amorphous InGaZnO$_{4}$, Ga atom (bonded to 4 O at 1.79 to 1.91 Å), defect-free, melt-quenched sample 5 by r2SCAN with semicore states (remark: such values missed their lab check; a learned potential made the glass) => ⁷¹Ga quadrupole coupling constant (C_Q) 23.1 MHz